Calculated properties

amorphous InGaO_x (In/Ga = 2/1), In atom (bonded to 5 O; 3.58 Å from the defect) at interstitial H (charge -1; as a hydroxyl; nearest metals In at 2.6 Å, In at 2.6 Å, Ga at 2.8 Å, Ga at 2.9 Å and In at 2.9 Å) | r²SCAN (remark: not checked against measurements; a learned potential made the glass; it may ionize in a larger cell; metals trap two of the electrons, and in HSE06 such forms are almost never as stable as charge +1; includes a lasting rearrangement of the glass; without the cell's charged background, about 0.2 eV higher per unit of positive charge; with the core hole its sign may differ) | initial-state In 1s binding energy relative to the average for indium in the defect-free film: -0.16 eV | initial-state In 1s core-level shift (CLS) from the same atom's binding energy in the pristine structure: -0.08 eV
amorphous InZnO_x (In/Zn = 5/1), In atom (bonded to 5 O; 3.39 Å from the defect) at an O vacancy holding one H (charge +1; as H on metal; the missing O was bonded to 3 In and 1 Zn; nearest metals In at 2.1 Å, In at 2.2 Å, In at 2.6 Å, Zn at 3.3 Å and In at 3.4 Å) | r²SCAN (remark: not checked against measurements; a learned potential made the glass; without the cell's charged background, about 0.2 eV higher per unit of positive charge; with the core hole its sign may differ) | initial-state In 1s binding energy relative to the average for indium in the defect-free film: 0.71 eV | initial-state In 1s core-level shift (CLS) from the same atom's binding energy in the pristine structure: 0.16 eV